PH4I (P4/nmm) / r²SCAN+rVV10 / mean electron effective mass: 0.53 m_e
Cu3In2(PO4)4 (P21/c) / DFT (r2SCAN) / mean electron effective mass: 14.00 m_e
potassium barium iodide K3BaI4 (P63/mmc, No. 194) / r²SCAN+rVV10 / mean electron effective mass: 0.49 m_e
Rb4AgBr5 (I4) / r²SCAN+rVV10 / mean electron effective mass: 0.41 m_e
CsAg(BF4)2 (R-3, No. 148) / DFT (r2SCAN) / mean electron effective mass: 0.87 m_e
calcium platinum phosphide Ca3PtP2 (Pnma, No. 62) / DFT (r2SCAN) / mean electron effective mass: 0.79 m_e
C9H8N2O2S (P21, No. 4) / r²SCAN+rVV10 / mean electron effective mass: 3.30 m_e
ordered Rb0.5K0.5LiSe (P4mm, No. 99) / r²SCAN+rVV10 / mean electron effective mass: 0.30 m_e
zinc scandium vanadium oxide ZnScVO4 (C2/m, No. 12) / r²SCAN+U / mean electron effective mass: 2.30 m_e
C14H18N2O5Zn (C2/c, No. 15) / r²SCAN+rVV10 / mean electron effective mass: 5.50 m_e
ordered Ba0.25Sr0.75CoO3 (P1, No. 1) / r²SCAN+U / mean electron effective mass: 10.00 m_e
Sm2GeB2O8 (Pbcn, No. 60) / DFT (r2SCAN) / mean electron effective mass: 0.76 m_e
La2Ti2O7 (lanthanum dititanate) (C2/m, No. 12) / DFT (r2SCAN) / mean electron effective mass: 4.00 m_e
CrP4O12 (C2/c, No. 15) / r²SCAN+U / mean electron effective mass: 15.00 m_e
dysprosium tungsten boride DyWB4 (Pbam, No. 55) / DFT (r2SCAN) / mean electron effective mass: 0.50 m_e
BiAlTeO6 (P312, No. 149) / DFT (r2SCAN) / mean electron effective mass: 0.70 m_e
Be(OH)2 (P41212) / DFT (r2SCAN) / mean electron effective mass: 0.53 m_e
Cs2LiYBr6 (CLYB) (R-3m, No. 166) / r²SCAN+rVV10 / mean electron effective mass: 2.30 m_e
Ba8As5Br (I-4, No. 82) / r²SCAN+rVV10 / mean electron effective mass: 0.61 m_e
La3SbO7 (P-1, No. 2) / DFT (r2SCAN) / mean electron effective mass: 1.10 m_e
europium magnesium osmium hydride EuMg2OsH8 (P-3m1, No. 164) / DFT (r2SCAN) / mean electron effective mass: 0.69 m_e
rubidium sodium titanium bromide RbNaTiBr6 (P312, No. 149) / r²SCAN+rVV10 / mean electron effective mass: 9.50 m_e
C14H11CdClN4S (P-1, No. 2) / r²SCAN+rVV10 / mean electron effective mass: 9.10 m_e
ZnInGaTe2S2 (C2, No. 5) / r²SCAN+rVV10 / mean electron effective mass: 0.26 m_e